DFT results

L12 Ni3Al | r2SCAN | interband part of Im ε(ω) at a photon energy of 3 eV 9.8 | interband part of Im ε(ω) at a photon energy of 5 eV 7.7
CsAg3Cl6 (space group P1) | r2SCAN+rVV10 | E_f -0.97 eV per atom